Pt₂Si (space group I4/mmm), freestanding 1.29 nm (001) film, 9 atomic planes, both outermost planes Si, [010] transport at 300 K
functional: DFT-r2SCAN
remark: not checked against measurements
ballistic conductance per width (Fermi level shifted by -0.2 eV): 8.65 G₀/nm
ballistic conductance per width (Fermi level shifted by -0.1 eV): 8.01 G₀/nm
ballistic conductance per width (Fermi level shifted by +0.1 eV): 6.03 G₀/nm
ballistic conductance per width (Fermi level shifted by +0.2 eV): 6.09 G₀/nm